First-principles data

Calculations on gaseous GaCl(OMe) (name: chloro(methoxo)gallium) with ωB97M-V//ωB97X-D3(BJ) yield a Ga 4s AO contribution to the excess-electron MO (optimized anion) of 45 %, a Ga 4p AO contribution to the excess-electron MO (optimized anion) of 19 %, a Cl 3p AO contribution to the excess-electron MO (optimized anion) of 19 %, an O 2p AO contribution to the excess-electron MO (optimized anion) of 8 % and a r.m.s. radius of the attached electron's orbital in the geometry-optimised anion of 2.0 Å.
With ωB97M-V//ωB97X-D3(BJ), we obtain for gaseous GaCl(OH) (name: chloro(hydroxo)gallium) a Ga 4s AO contribution to the excess-electron MO (optimized anion) of 46 %, a Cl 3p AO contribution to the excess-electron MO (optimized anion) of 18 %, a Ga 4p AO contribution to the excess-electron MO (optimized anion) of 17 %, an O 2p AO contribution to the excess-electron MO (optimized anion) of 12 %, a share of the attached electron's orbital in the relaxed anion not accounted for by the isolated atoms' occupied shells of 5 % and a r.m.s. radius of the attached electron's orbital in the geometry-optimised anion of 2.0 Å.
With ωB97M-V//ωB97X-D3(BJ), we obtain for gaseous GaF3 (name: gallium trifluoride) a Ga 4s AO contribution to the excess-electron MO (optimized anion) of 46 %, a F 2p AO contribution to the excess-electron MO (optimized anion) of 23 %, a Ga 4p AO contribution to the excess-electron MO (optimized anion) of 21 %, a share of the attached electron's orbital in the relaxed anion not accounted for by the isolated atoms' occupied shells of 9 % and a r.m.s. radius of the attached electron's orbital in the geometry-optimised anion of 1.7 Å.